| Crystal | Space group | lab value | Theory | Result |
|---|---|---|---|---|
| C7H7ClN2S | P-1 | - | r²SCAN+rVV10 | E_form -0.09 eV/atom |
| CoWY2Si2C | Cm | - | r²SCAN | absorptive part ε2 of the interband dielectric function averaged from 800 to 2500 nm 26 |
| Ag2Au4Ga3 | Cmce | - | r²SCAN | lightness (L*) 88; a* 1; b* 6; CIE 1976 a,b chroma 6 |
| Au3PdSr2 | Pmm2 | - | r²SCAN | stiffness coefficient c11 57.6 GPa; stiffness coefficient c12 35.7 GPa; stiffness coefficient c13 36.4 GPa; stiffness coefficient c22 113 GPa; stiffness coefficient c23 88.7 GPa; stiffness coefficient c33 110 GPa |
| Mn2CaO4 | P-1 | Mn2CaO4 (orthorhombic, Pbcm): ordered moment 3.6 μB (for Mn, 4.2 K) | HSE06 | maximum magnitude of the atomic-sphere moment μ(Mn) 3.27 μB |
| Zn6AgMn | P4/mmm | - | r²SCAN | bulk modulus B 98 GPa |
| Rb2Li2CeS4 | C2/m | - | r²SCAN+rVV10 | distance between the nearest lithium and sulfur atoms 2.42 Å; distance between the nearest cerium and sulfur atoms 2.72 Å; distance between the nearest rubidium and sulfur atoms 3.38 Å |
| TiCo2Pd | P4/mmm | - | r²SCAN | absorptive part ε2 of the interband dielectric function averaged from 800 to 2500 nm 24 |